Simulation summary

r2SCAN+rVV10 in VASP run on single copper adatom on Cu(100) under a 3% biaxial tensile strain (remark: not checked against measurements) finished: Ea for hopping along the fast-diffusion direction = 0.686 eV
LDA run on w-GaN:Sc with Sc at 33.3% of cation sites, (0001) layer biaxially strained by +2%, one Ga32Sc16N48 quasirandom cell, no configurational averaging (remark: not checked against measurements) finished: thickness coupling coefficient kt² = 21.6 %